Simulation summary

the V_O + 2F defect close to the orthorhombic Hf0.5Zr0.5O2(100)/amorphous Al2O3 interface (a-Al2O3 side of interface 1, d = 0.0 Å) was studied in hybrid DFT (HSE06) (remark: one site in one model; a lower structure may be missing; not checked against measurements), where its binding energy (positive if bound) relative to 2 separate atoms of interstitial F 6.0 Å into the orthorhombic Hf0.5Zr0.5O2 (Fermi level at mid-gap of orthorhombic Hf0.5Zr0.5O2) equals 4.30 eV.